In₂MnFeO₆ in P6̄m2, Cl on the O site (next to 1 Fe and 3 In), 16.7% Cl
functional: SCAN
remark: not the ground state; doubtful
density of states within about 0.4 eV of the Fermi level: 0.344 states/eV per atom
spin polarisation near the Fermi level: -7.99 %

PtPdSi2 in Pmc21, Bi substituting for Si (next to 4 Pd, 2 Pt and 2 Si), 1 in 16
functional: r2SCAN+D3(BJ)-ATM
density of states within about 0.4 eV of the Fermi level: 0.257 states/eV per atom

Si2CGe in R3m, P substituting for C, 1 in 7
functional: DFT (LDA)
density of states within about 0.4 eV of the Fermi level: 0.203 states/eV per atom

WMoAl10 in P312, neutral Al vacancy (site 3 of 5), 36-atom cell
functional: DFT-r2SCAN
remark: doubtful: the average over energy may be far from the value at the Fermi level itself, and can even change the other way
density of states within about 0.4 eV of the Fermi level: 0.251 states/eV per atom